Simulation summary

Compound; Space group; Case; Functional; Result
zirconium disulfide; P21/c, monoclinic; neutral Cu in an interstitial position (Cu_i), 24-atom cell, S-rich; DFT (PBEsol); defect formation energy 0.2 eV
Cs6KRbBr4I4; C2/m, monoclinic; -; DFT (PBE); calculated band gap 3.9 eV